Computed values

Formula & Symmetry & System & Method & Remark & Result \\
\hline
zircon-type hafnium silicate & - & La$_{Hf}$-F$_{O}$ pair, charge -1, spin 1/2, about Cs symmetry, nucleus: O with 1 Si at 1.64 Å and 2 Hf at 2.08 to 2.18 Å, 1.64 Å from the atom with the most spin & PBEsol on HSE06 geometries & this charge is never the stable one & isotropic ¹⁷O hyperfine coupling a -92.5 MHz; axial ¹⁷O hyperfine coupling b (A∥ = a + 2b) -9.29 MHz; quadrupole coupling eQVzz/h of ¹⁷O -2.46 MHz; net spin on the atom (in its Voronoi cell) 0.070 electrons \\
interstitial Be in amorphous Ir$_{45}$Ta$_{55}$ & - & seeded in the largest open-volume sites and relaxed, site-averaged & DFT-r2SCAN & a learned potential made the glass & magnetic moment of Be (at rest) 0 μB; distance from Be to its nearest atom (at rest) 2.27 Å \\
reaction NiO(tmeda)* → Ni(tmeda)* + O* on Ni(111) & - & tmeda: tetramethylethylenediamine & rev-vdW-DF2 & this method puts whole depositions too far uphill & reaction energy (each species adsorbed separately) 0.05 eV \\
amorphous GaZnO_x (Ga/Zn = 1/1) & - & O atom (bonded to 1 Ga and 3 Zn; 3.00 Å from the defect) at interstitial H (charge +1; as a hydroxyl; nearest metals Ga at 2.4 Å, Zn at 2.4 Å, Ga at 2.7 Å, Ga at 2.7 Å and Zn at 2.9 Å) & LAK on r2SCAN geometries & such values missed their lab check; a learned potential made the glass; includes a lasting rearrangement of the glass & quadrupole coupling C_Q of ¹⁷O 1.51 MHz \\
a free-standing (0001) film of 6 cation layers cut from wurtzite (P63mc) ZnO & - & 2×2 cell, with 4 × (OH⁻ added on the positive face and H⁺ added on the negative face) per 36 Å² cell & LDA on r2SCAN+rVV10 geometries & not checked against measurements; unsure, as the film's gap is nearly or fully closed in r2SCAN+rVV10; without spin, though a triplet is lower in r2SCAN+rVV10; includes the effect of the field from its faces' net charge & excess energy per surface area (mean of both faces, relative to the crystal and free H2O at 0 K) 1.038 J/m²; energy relative to the bulk wurtzite (P63mc) phase and free H2O at 0 K 195.3 meV per cation \\
amorphous multicomponent oxide with In, Ga and Zn cations in a mole ratio of 1:4:1 & - & O atom (neighbours Ga at 1.86 Å (which has 4 O), In at 2.07 Å (5 O), In at 2.08 Å (6 O); 2.48 Å from the defect) at interstitial H (charge -1; as H on metal; nearest metals In at 1.7 Å, Ga at 2.6 Å, In at 2.7 Å, Ga at 2.8 Å and Zn at 2.8 Å) & HSE06 ΔSCF on r2SCAN geometries & not checked against measurements; a learned potential made the glass; usually not the lowest form at this charge; without the cell's charged background, about 0.2 eV higher per unit of positive charge & core-level O 1s binding-energy shift (relative to its element's mean in the defect-free film) -0.21 eV \\
zinc-blende aluminum phosphide & F$\bar{4}$3m & point defect Mg$_{i}$, [defect] = 1×10²⁰ cm⁻³, q = +2, ignoring scattering from mobile carriers & r2SCAN + T-matrix and Boltzmann transport & this method missed its lab check on dopants that give free carriers; the defect's scattering is probably a little low & lattice thermal conductivity at 200 K 97.0 W/(m K); lattice thermal conductivity at 400 K 47.9 W/(m K); lattice thermal conductivity at 600 K 32.6 W/(m K) \\
bare Al(111) & - & Cl atom (bonded to Ta, and to Al of the surface; Cl-Ta 2.50 Å, Cl-surface Al 2.32 Å; one of 2 alike) of intact adsorbed TaCl5, coverage 0.91 per nm² & r2SCAN ΔSCF on r2SCAN+rVV10 geometries & its lab check passed, but had no case like this & core-level Cl 2p3/2 binding energy (from the Fermi level, calibrated to one measured line) 199.05 eV \\